Within r2SCAN meta-GGA, YAg2Si2 (I4/mmm) is found to have a density of 6.520 g/cm³, a mean distance to the nearest neighbour of 2.574 Å, a lattice constant a of 4.138 Å, a lattice constant c of 10.73 Å and a mean distance from the Ag site to its 4 nearest neighbours of 2.580 Å.